Calculated properties

Al<sub>2</sub>SiTe in I-42d / derived from AMSET without the carriers' screening of phonons (r²SCAN's bands fitted to HSE06's, with spin-orbit coupling), and from the phonons' Boltzmann equation (r²SCAN+rVV10) / maximum n-type thermoelectric figure of merit at 600 K (κ<sub>L</sub> scaled from 300 K) 0.188